Compound & Case & Functional & Remark & Result \\
\hline
attack of aqueous HF2⁻, accompanied by NH4⁺, that breaks the Ge–Ge bond of the Ge cluster model GeH2(GeH3)-GeH3 & 3 further explicit waters, etchant at 1 mol/L, its parts already together, an alternative to the lowest path found, direct path with no adduct & PBE0-D3(BJ)/SMD//B3LYP-D4 & this method missed its lab check; rough, as a constrained structure stands in for a saddle; ωB97M-V's barriers for Ge and SiGe are far above those from measured etch rates & Gibbs free energy of activation ΔG‡ at 25 °C for the greatest climb from the reactants or any previously reached minimum 163.4 kJ mol⁻¹ \\
breaking of the boron–oxygen bond of BF2–OSi(OH)3, a molecular model of borosilicate glass, by the F⁻ anion in water & 3 further explicit waters, etchant at 1 mol/L, associative path & ωB97M-V/C-PCM//B3LYP-D4 & this method missed its lab check; a lower path may exist & largest free energy barrier at 25 °C measured from the reactants or any preceding on- or off-pathway minimum 138.0 kJ mol⁻¹; log10 k (Eyring, per bond, k in s⁻¹, 25 °C, 1 M etchant) -11.4 \\
the aqueous cleavage of the Si-F bond of Si(SiH3)3-F (a cluster model of silicon after a halogen's etch) by water (helped by NH4⁺) & 3 further explicit waters, etchant at 1 mol/L, direct path with no adduct & ωB97M-V/SMD//B3LYP-D4 & this method missed its lab check & Gibbs free energy of activation ΔG‡ at 25 °C for the greatest climb from the reactants or any previously reached minimum 80.1 kJ mol⁻¹; log10 k (Eyring, per bond, k in s⁻¹, 25 °C, 1 M etchant) -1.2; log_10 of the second-order transition-state theory rate constant per bond in M⁻¹ s⁻¹ (25 °C, dilute limit) -1.2 \\
aqueous-phase Si–O bond-breaking reaction between HF and Si(OH)F2-OH & 3 further explicit waters, etchant at 1 mol/L, associative path & ωB97M-V/C-PCM//B3LYP-D4 & this method missed its lab check & Gibbs free energy of activation ΔG‡ at 25 °C for the greatest climb from the reactants or any previously reached minimum 39.1 kJ mol⁻¹; log10 k (Eyring, per bond, k in s⁻¹, 25 °C, 1 M etchant) 5.9 \\
F⁻-induced scission of the Ti–O bond of Ti(OH)3-OSi(OH)3 (a model cluster for Ti silicate) in water & 3 further explicit waters, etchant at 1 mol/L, a path on which the metal first binds the new group & PBE0-D3(BJ)/SMD//B3LYP-D4 & this method missed its lab check; the metal has fewer neighbors than in many solids, so may react far more easily than its film; the metal may hold too few waters; ωB97M-V's barriers on metals are below measured ones; forms with a further bridge, which can be much lower, were left out & Gibbs free energy of activation ΔG‡ at 25 °C for the greatest climb from the reactants or any previously reached minimum 46.5 kJ mol⁻¹; log10 k (Eyring, per bond, k in s⁻¹, 25 °C, 1 M etchant) 4.6 \\
the aqueous cleavage of the Si-Si bond of SiH2-SiH2 in the ring SiH2(SiH2)4 (a cluster model of amorphous silicon) by F⁻ & 3 further explicit waters, etchant at 1 mol/L, an alternative to the lowest path found, associative path & LC-ωPBE-D3(BJ)/SMD//B3LYP-D4 & this method missed its lab check; rough, as a constrained structure stands in for a saddle & Gibbs free energy of activation ΔG‡ at 25 °C for the greatest climb from the reactants or any previously reached minimum 100.7 kJ mol⁻¹ \\
the aqueous cleavage of the Si-C bond of Si(OH)F2-CH2SiH3 (a cluster model of SiC or SiCO) by F⁻ & 3 further explicit waters, etchant at 1 mol/L, associative path & LC-ωPBE-D3(BJ)/SMD//B3LYP-D4 & this method missed its lab check & Gibbs free energy of activation ΔG‡ at 25 °C for the greatest climb from the reactants or any previously reached minimum 147.1 kJ mol⁻¹; log10 k (Eyring, per bond, k in s⁻¹, 25 °C, 1 M etchant) -13.0 \\
aqueous reaction of HF with Si(NH2)3–N(SiH3)2 (a molecular model of silicon nitride) to cleave the Si–N linkage & 3 further explicit waters, etchant at 1 mol/L, associative path & ωB97M-V/C-PCM//B3LYP-D4 & this method missed its lab check; probably overstates the barrier, as another protonated group would leave first; ωB97M-V's Si-N barriers are far below those from measured etch rates & largest free energy barrier at 25 °C measured from the reactants or any preceding on- or off-pathway minimum 77.1 kJ mol⁻¹; log10 k (Eyring, per bond, k in s⁻¹, 25 °C, 1 M etchant) -0.7 \\
the aqueous cleavage of the Si-O bond of Si(OH)3-OSn(OH)3 (a cluster model of a silicate of Sn) by water & 3 further explicit waters, in pure water, an alternative to the lowest path found, associative path & ωB97M-V/C-PCM//B3LYP-D4 & this method missed its lab check; the metal has fewer neighbors than in many solids, so may react far more easily than its film; the metal may hold too few waters; forms with a further bridge, which can be much lower, were left out & Gibbs free energy of activation ΔG‡ at 25 °C for the greatest climb from the reactants or any previously reached minimum 69.7 kJ mol⁻¹ \\
NH3-promoted aqueous-phase hydrolysis of the Si-O linkage in the Si(OH)2F-OSiH3 cluster representing SiO2 & 3 further explicit waters, etchant at 1 mol/L, associative path & ωB97M-V/C-PCM//B3LYP-D4 & this method missed its lab check & Gibbs free energy of activation ΔG‡ at 25 °C for the greatest climb from the reactants or any previously reached minimum 51.6 kJ mol⁻¹; log10 k (Eyring, per bond, k in s⁻¹, 25 °C, 1 M etchant) 3.7 \\
Si-Si bond cleavage in Si(SiH3)2(OH)-SiH3 (a cluster model of silicon) by HF2⁻ in aqueous solution & no further explicit waters, etchant at 1 mol/L, associative path & LC-ωPBE-D3(BJ)/SMD//B3LYP-D4 & this method missed its lab check; with so few waters the separated reactants lie too high, so the etchant seems too reactive & Gibbs free energy of activation ΔG‡ at 25 °C for the greatest climb from the reactants or any previously reached minimum 86.5 kJ mol⁻¹; log10 k (Eyring, per bond, k in s⁻¹, 25 °C, 1 M etchant) -2.4 \\
aqueous Si(NH2)3-CH2SiH3 + HF2⁻ reaction (Si–C cleavage, SiCN cluster model) & 3 further explicit waters, etchant at 1 mol/L, associative path & ωB97M-V/C-PCM//B3LYP-D4 & this method missed its lab check; probably overstates the barrier, as another protonated group would leave first & largest free energy barrier at 25 °C measured from the reactants or any preceding on- or off-pathway minimum 119.8 kJ mol⁻¹; log10 k (Eyring, per bond, k in s⁻¹, 25 °C, 1 M etchant) -8.2 \\
the aqueous cleavage of the Si-Si bond of SiH2(OH)-Si(OH)3 (a cluster model of silicon) by water & 3 further explicit waters, in pure water, associative path & r2SCAN-D4/SMD//B3LYP-D4 & this method missed its lab check & Gibbs free energy of activation ΔG‡ at 25 °C for the greatest climb from the reactants or any previously reached minimum 113.6 kJ mol⁻¹; log10 of the Eyring rate constant per bond (s⁻¹) in pure water at 25 °C -7.1 \\
Ge–H bond cleavage in Ge(OH)3-H by OH⁻ in aqueous solution & 3 further explicit waters, etchant at 1 mol/L, associative path & PBE0-D3(BJ)/SMD//B3LYP-D4 & this method missed its lab check; ωB97M-V's barriers for Ge and SiGe are far above those from measured etch rates & Gibbs free energy of activation ΔG‡ at 25 °C for the greatest climb from the reactants or any previously reached minimum 86.8 kJ mol⁻¹; log10 k (Eyring, per bond, k in s⁻¹, 25 °C, 1 M etchant) -2.4 \\
aqueous cleavage of the Si-O bond of Si(OH)2-O in the ring Si(OH)2O(Si(OH)2O)3 (a cluster model of SiO2) by HF with H3O⁺ & 3 further explicit waters, etchant at 1 mol/L, its parts already together, an alternative to the lowest path found, associative path & ωB97M-V/C-PCM//B3LYP-D4 & this method missed its lab check & Gibbs free energy of activation ΔG‡ at 25 °C for the greatest climb from the reactants or any previously reached minimum 57.3 kJ mol⁻¹ \\
reaction of the F⁻ anion with SiH(GeH3)2–GeH3 (model compound for SiGe) that cleaves the Si–Ge linkage in water & 3 further explicit waters, etchant at 1 mol/L, an alternative to the lowest path found, associative path & ωB97M-V/SMD//B3LYP-D4 & this method missed its lab check; rough, as a constrained structure stands in for a saddle; ωB97M-V's barriers for Ge and SiGe are far above those from measured etch rates & Gibbs free energy of activation ΔG‡ at 25 °C for the greatest climb from the reactants or any previously reached minimum 97.6 kJ mol⁻¹ \\
the aqueous cleavage of the Ta-O bond of TaO(OH)2-OTaO(OH)2 (a cluster model of Ta2O5) by H2SO4 & 3 further explicit waters, etchant at 1 mol/L, its parts already together, a path on which the metal first binds the new group & r2SCAN-D4/SMD//B3LYP-D4 & this method missed its lab check; the metal has fewer neighbors than in many solids, so may react far more easily than its film; the metal may hold too few waters; ωB97M-V's barriers on metals are below measured ones; forms with a further bridge, which can be much lower, were left out & Gibbs free energy of activation ΔG‡ at 25 °C for the greatest climb from the reactants or any previously reached minimum 55.5 kJ mol⁻¹; log10 k (Eyring, per bond, k in s⁻¹, 25 °C, 1 M preassociated etchant) 3.1 \\
Si–O bond cleavage in Si(OH)3-OGe(OH)3 (a cluster model of SiGe oxide) by H3PO4 in aqueous solution & 3 further explicit waters, etchant at 1 mol/L, associative path & LC-ωPBE-D3(BJ)/SMD//B3LYP-D4 & this method missed its lab check & Gibbs free energy of activation ΔG‡ at 25 °C for the greatest climb from the reactants or any previously reached minimum 63.8 kJ mol⁻¹; log10 k (Eyring, per bond, k in s⁻¹, 25 °C, 1 M etchant) 1.6 \\
the aqueous cleavage of the Si-F bond of SiH2(SiH3)-F (a cluster model of silicon after a halogen's etch) by water & 3 further explicit waters, in pure water, associative path & PBE0-D3(BJ)/SMD//B3LYP-D4 & this method missed its lab check & Gibbs free energy of activation ΔG‡ at 25 °C for the greatest climb from the reactants or any previously reached minimum 60.1 kJ mol⁻¹; log10 of the Eyring rate constant per bond (s⁻¹) in pure water at 25 °C 2.3 \\
aqueous cleavage of the Si-O bond of Si(C3H7)(OH)2-OSiH3 (a cluster model of a low-k film or a silane's monolayer) by water (helped by H3PO4) & 3 further explicit waters, etchant at 1 mol/L, associative path & PBE0-D3(BJ)/SMD//B3LYP-D4 & this method missed its lab check & Gibbs free energy of activation ΔG‡ at 25 °C for the greatest climb from the reactants or any previously reached minimum 91.4 kJ mol⁻¹; log10 k (Eyring, per bond, k in s⁻¹, 25 °C, 1 M etchant) -3.2 \\
the aqueous cleavage of the Si-N bond of Si(NHSiH3)2(OH)-NHSiH3 (a cluster model of silicon nitride) by HF with H3O⁺ & 3 further explicit waters, etchant at 1 mol/L, its parts already together, associative path & LC-ωPBE-D3(BJ)/SMD//B3LYP-D4 & this method missed its lab check; ωB97M-V's Si-N barriers are far below those from measured etch rates & Gibbs free energy of activation ΔG‡ at 25 °C for the greatest climb from the reactants or any previously reached minimum 32.8 kJ mol⁻¹; log10 k (Eyring, per bond, k in s⁻¹, 25 °C, 1 M preassociated etchant) 7.1 \\
the aqueous cleavage of the Si-N bond of SiF3-N(SiH3)2 (a cluster model of silicon nitride) by HF with acetic acid & 3 further explicit waters, etchant at 1 mol/L, its parts already together, an alternative to the lowest path found, associative path & r2SCAN-D4/SMD//B3LYP-D4 & this method missed its lab check; ωB97M-V's Si-N barriers are far below those from measured etch rates & Gibbs free energy of activation ΔG‡ at 25 °C for the greatest climb from the reactants or any previously reached minimum 34.4 kJ mol⁻¹ \\
the aqueous cleavage of the Si-O bond of Si(OH)2F-OSiH3 (a cluster model of SiO2) by water & 3 further explicit waters, in pure water, associative path & r2SCAN-D4/SMD//B3LYP-D4 & this method missed its lab check & Gibbs free energy of activation ΔG‡ at 25 °C for the greatest climb from the reactants or any previously reached minimum 48.6 kJ mol⁻¹; log10 of the Eyring rate constant per bond (s⁻¹) in pure water at 25 °C 4.3 \\
the aqueous oxidation of the Si-Ge bond of Si(GeH3)(OH)2-GeH3 (a cluster model of SiGe) by ClO⁻ & 3 further explicit waters, etchant at 1 mol/L, multistep oxidation & LC-ωPBE-D3(BJ)/SMD//B3LYP-D4 & this method missed its lab check; ωB97M-V's barriers for Ge and SiGe are far above those from measured etch rates & Gibbs free energy of activation ΔG‡ at 25 °C for the greatest climb from the reactants or any previously reached minimum 59.4 kJ mol⁻¹; log10 k (Eyring, per bond, k in s⁻¹, 25 °C, 1 M etchant) 2.4 \\
the aqueous cleavage of the Ta-N bond of TaO(OH)2-NHTaO(OH)2 (a cluster model of the oxidised surface of a nitride of Ta) by F⁻ & 3 further explicit waters, etchant at 1 mol/L, a path on which the metal first binds the new group & PBE0-D3(BJ)/SMD//B3LYP-D4 & this method missed its lab check; the metal has fewer neighbors than in many solids, so may react far more easily than its film; the metal may hold too few waters; ωB97M-V's barriers on metals are below measured ones; forms with a further bridge, which can be much lower, were left out & Gibbs free energy of activation ΔG‡ at 25 °C for the greatest climb from the reactants or any previously reached minimum 41.9 kJ mol⁻¹; log10 k (Eyring, per bond, k in s⁻¹, 25 °C, 1 M etchant) 5.5 \\
reaction Si(OH)3-SiH3 + HF (Si-Si cleavage, aqueous, Si cluster model) & 4 further explicit waters, etchant at 1 mol/L, an alternative to the lowest path found, associative path & ωB97M-V/SMD//B3LYP-D4 & this method missed its lab check & Gibbs free energy of activation ΔG‡ at 25 °C for the greatest climb from the reactants or any previously reached minimum 68.5 kJ mol⁻¹ \\
aqueous Si(OSiH3)2(OH)-OH + HF reaction (Si–O cleavage, SiO2 cluster model) & 3 further explicit waters, etchant at 1 mol/L, an alternative to the lowest path found, associative path & PBE0-D3(BJ)/SMD//B3LYP-D4 & this method missed its lab check & Gibbs free energy of activation ΔG‡ at 25 °C for the greatest climb from the reactants or any previously reached minimum 66.4 kJ mol⁻¹ \\
the aqueous cleavage of the Si-O bond of SiH2(OH)-OSiH3 (a cluster model of hydrogen silsesquioxane) by HF with H3O⁺ & 3 further explicit waters, etchant at 1 mol/L, its parts already together, associative path & LC-ωPBE-D3(BJ)/SMD//B3LYP-D4 & this method missed its lab check & Gibbs free energy of activation ΔG‡ at 25 °C for the greatest climb from the reactants or any previously reached minimum 60.7 kJ mol⁻¹; log10 k (Eyring, per bond, k in s⁻¹, 25 °C, 1 M preassociated etchant) 2.2 \\
the aqueous cleavage of the Ge-O bond of Ge(OH)2F-OSiH3 (a cluster model of SiGe's oxide) by HF & 3 further explicit waters, etchant at 1 mol/L, associative path & r2SCAN-D4/SMD//B3LYP-D4 & this method missed its lab check & Gibbs free energy of activation ΔG‡ at 25 °C for the greatest climb from the reactants or any previously reached minimum 35.3 kJ mol⁻¹; log10 k (Eyring, per bond, k in s⁻¹, 25 °C, 1 M etchant) 6.6 \\
ethylenediamine-assisted reaction GeH2(SiH3)-SiH3 + H2O (aq, Ge-Si cleavage, SiGe cluster model) & 3 further explicit waters, etchant at 1 mol/L, direct path with no adduct & LC-ωPBE-D3(BJ)/SMD//B3LYP-D4 & this method missed its lab check; rough, as its top isn't a saddle; ωB97M-V's barriers for Ge and SiGe are far above those from measured etch rates & Gibbs free energy of activation ΔG‡ at 25 °C for the greatest climb from the reactants or any previously reached minimum 151.1 kJ mol⁻¹; log10 k (Eyring, per bond, k in s⁻¹, 25 °C, 1 M etchant) -13.7 \\
aqueous cleavage of the Si-N bond of Si(NHSiH3)3-NH2 (a cluster model of silicon nitride) by water (helped by NH4⁺) & 3 further explicit waters, etchant at 1 mol/L, associative path & ωB97M-V/C-PCM//B3LYP-D4 & this method missed its lab check; the vibrations don't confirm a saddle; ωB97M-V's Si-N barriers are far below those from measured etch rates & Gibbs free energy of activation ΔG‡ at 25 °C for the greatest climb from the reactants or any previously reached minimum 63.3 kJ mol⁻¹; log10 k (Eyring, per bond, k in s⁻¹, 25 °C, 1 M etchant) 1.7 \\
aqueous cleavage of the Zn-O bond of Zn(OH)(H2O)2-OSn(OH)3 (a cluster model of an oxide of In, Ga, Zn or Sn, such as IGZO or ITO) by HF with H3O⁺ & 3 further explicit waters, etchant at 1 mol/L, its parts already together, a path on which the metal first binds the new group & r2SCAN-D4/SMD//B3LYP-D4 & this method missed its lab check; the metal has fewer neighbors than in many solids, so may react far more easily than its film; the metal may hold too few waters; ωB97M-V's barriers on metals are below measured ones; forms with a further bridge, which can be much lower, were left out & Gibbs free energy of activation ΔG‡ at 25 °C for the greatest climb from the reactants or any previously reached minimum 23.8 kJ mol⁻¹; log10 k (Eyring, per bond, k in s⁻¹, 25 °C, 1 M preassociated etchant) 8.6 \\